Simulation summary

| Crystal | Symmetry | Theory | me* (18° from a*) [m₀] | Electron effective mass at 18° from the c axis [m₀] | Conduction-band effective mass along b [m₀] |
|---|---|---|---|---|---|
| monoclinic BiPtF7 | #14 | r2SCAN meta-GGA | 1.0 | 2.3 | 4.4 |